DFT results

According to r2SCAN, In2Ga3Al2P7 (space group R3m, rhombohedral) has a hole effective mass (harmonic mean over directions) of 0.348 m_0.

According to rVV10, Sc3AsS2Se4 (space group Cm, monoclinic) (remark: doubtful) has a hole effective mass (harmonic mean over directions) of 0.668 m_0.